Calculated properties

| Crystal | Space group | System | Method | Remark | Formation energy [eV] |
|---|---|---|---|---|---|
| N<sub>2</sub>NbY | No. 62 | neutral vacant N site (Va<sub>N</sub>) (next to 2 Nb), 32-atom cell, from the pure elements | GGA-PBEsol | - | 3.16 |
| S<sub>2</sub>TlYb | No. 166 | neutral vacant S site (Va<sub>S</sub>), 28-atom cell, from the pure elements | r²SCAN | - | 0.73 |
| SrMoNiP2 | I-4m2 | neutral Sr vacancy, 25-atom cell, from the pure elements | TM | doubtful: it includes the strain energy of another functional's geometry | 3.18 |
| Zr5Sn3C | P63/mcm | neutral Zr vacancy (8-fold site), 36-atom cell, from the pure elements | PET-MAD-S 1.6 (machine-learned potential) | - | 1.74 |
| Ca<sub>4</sub>Sr<sub>3</sub>Zn | No. 123 | neutral Ca antisite on the Sr site (Ca<sub>Sr</sub>) (site 1 of 2), 32-atom cell, from the pure elements | BEEF-vdW | doubtful: it includes the strain energy of another functional's geometry | -0.04 |
| ordered HfSn<sub>0.5</sub>Ge<sub>0.5</sub>O<sub>4</sub> | No. 35 | neutral Ge antisite on the Sn site (Ge<sub>Sn</sub>), 48-atom cell, from the pure elements | HSE | - | 0.46 |
| FeKSSe | No. 3 | neutral vacant K site (Va<sub>K</sub>) (site 1 of 2), 48-atom cell, from the pure elements | r²SCAN+rVV10 | doubtful: it includes the strain energy of another functional's geometry | 3.51 |
| YMnCo4 | F-43m | neutral Y vacancy, 24-atom cell, from the pure elements | optPBE-vdW | doubtful: it includes the strain energy of another functional's geometry | 3.47 |
| Cd<sub>6</sub>SSe<sub>2</sub>Te<sub>3</sub> | No. 25 | neutral Te antisite on the Se site (Te<sub>Se</sub>), 24-atom cell, from the pure elements | HSE | - | 0.33 |
| HfO<sub>8</sub>Sn<sub>3</sub> | No. 71 | neutral vacant O site (Va<sub>O</sub>) (site 1 of 3), 24-atom cell, from the pure elements | GGA-PBEsol | - | 4.23 |
| MgPt<sub>2</sub>Sc<sub>2</sub> | No. 127 | neutral Pt interstitial (Pt<sub>i</sub>), 30-atom cell, from the pure elements | revTPSS | doubtful: it includes the strain energy of another functional's geometry | 0.06 |
| ordered W<sub>0.4</sub>Mo<sub>0.6</sub>S<sub>0.8</sub>Se<sub>1.2</sub> | No. 8 | neutral vacant S site (Va<sub>S</sub>) (site 1 of 4), 30-atom cell, from the pure elements | rMS-RPBEl | doubtful: it includes the strain energy of another functional's geometry | 2.65 |
| RuZr<sub>5</sub> | No. 123 | neutral vacant Zr site (Va<sub>Zr</sub>) (site 2 of 3), 24-atom cell, Zr-rich | HSE | doubtful: it includes the strain energy of another functional's geometry | 3.27 |
| La<sub>3</sub>LuO<sub>9</sub>Y<sub>2</sub> | No. 156 | neutral vacant Y site (Va<sub>Y</sub>) (site 2 of 2), 45-atom cell, from the pure elements | r²SCAN+D3(BJ)-ATM | - | 13.56 |
| TiIrSi | Pnma | neutral Si vacancy, 24-atom cell, from the pure elements | HSE | doubtful: it includes the strain energy of another functional's geometry | 3.30 |
| Ag<sub>5</sub>Ge<sub>2</sub>O<sub>6</sub> | No. 162 | neutral vacant Ag site (Va<sub>Ag</sub>) (10-fold site), 39-atom cell, from the pure elements | GGA-PBEsol | - | -0.30 |
| AlAsC<sub>2</sub>Nb<sub>4</sub> | No. 187 | neutral vacant Nb site (Va<sub>Nb</sub>) (site 1 of 2), 32-atom cell, from the pure elements | PET-MAD-S 1.6 (machine-learned potential) | - | 2.99 |
| CaMg<sub>5</sub>Sc<sub>4</sub> | No. 123 | neutral vacant Mg site (Va<sub>Mg</sub>) (site 3 of 3), 40-atom cell, from the pure elements | GGA-PBEsol | - | 1.81 |
| Mn<sub>4</sub>MoV | No. 216 | neutral vacant Mo site (Va<sub>Mo</sub>), 24-atom cell, from the pure elements | MACE-MPA-0 (machine-learned potential) | - | 3.36 |
| Pt4SSe3Te4 | Pm | neutral Pt-on-Te antisite (site 3 of 4), 24-atom cell, from the pure elements | vdW-DF | doubtful: it includes the strain energy of another functional's geometry | 0.39 |
| Rh<sub>2</sub>SnTi | No. 139 | neutral vacant Sn site (Va<sub>Sn</sub>), 32-atom cell, from the pure elements | r²SCAN+SOC | - | 2.38 |
| CoIr<sub>3</sub> | No. 47 | neutral vacant Ir site (Va<sub>Ir</sub>) (next to 4 Co and 8 Ir), 32-atom cell, Ir-rich | GGA-PBEsol | - | 2.17 |
| MgRuAs | P-62m | neutral As vacancy (next to 3 Mg and 6 Ru), 54-atom cell, from the pure elements | r²SCAN | - | 2.99 |
| CdO<sub>7</sub>Zn<sub>6</sub> | No. 44 | neutral vacant O site (Va<sub>O</sub>) (site 4 of 4), 28-atom cell, from the pure elements | r²SCAN | - | 2.98 |
| C<sub>6</sub>HfTa<sub>5</sub> | No. 164 | neutral Ta antisite on the Hf site (Ta<sub>Hf</sub>), 48-atom cell, from the pure elements | PET-MAD-S 1.6 (machine-learned potential) | - | 0.93 |
| Ba<sub>2</sub>O<sub>8</sub>Zr<sub>3</sub> | No. 12 | neutral Li interstitial (Li<sub>i</sub>), 26-atom cell, from the pure elements | AM05 | doubtful: it includes the strain energy of another functional's geometry | 0.99 |
| As<sub>2</sub>FeNb<sub>6</sub> | No. 157 | neutral vacant As site (Va<sub>As</sub>), 27-atom cell, from the pure elements | AM05 | doubtful: it includes the strain energy of another functional's geometry | 3.74 |
| La<sub>2</sub>Rh<sub>4</sub>Sb<sub>3</sub>Y | No. 115 | neutral O interstitial (O<sub>i</sub>), 30-atom cell, from the pure elements | r²SCAN+D3(BJ)-ATM | - | -4.12 |
| Ta4Nb2C3 | P31m | neutral Ta vacancy (site 1 of 2), 27-atom cell, from the pure elements | GGA-PBEsol | - | 5.59 |
| C<sub>2</sub>Hf<sub>4</sub>N<sub>3</sub>Nb | No. 8 | neutral vacant Hf site (Va<sub>Hf</sub>) (site 4 of 4), 30-atom cell, from the pure elements | HSE | doubtful: it includes the strain energy of another functional's geometry | 3.91 |
| CrF<sub>6</sub>Li<sub>2</sub> | No. 136 | neutral vacant F site (Va<sub>F</sub>) (site 1 of 2), 36-atom cell, from the pure elements | HSE | doubtful: it includes the strain energy of another functional's geometry | 2.46 |
| AuIr<sub>5</sub>Zn<sub>6</sub> | No. 71 | neutral Au antisite on the Ir site (Au<sub>Ir</sub>) (site 3 of 3), 24-atom cell, from the pure elements | HSE | doubtful: it includes the strain energy of another functional's geometry | -0.11 |